First-principles data

Within DFT-r2SCAN, the [1-10] symmetric tilt grain boundary Σ9(221) in fcc gold is found to have a nearest-neighbor Au-Au distance (shortest) of 2.75 Å.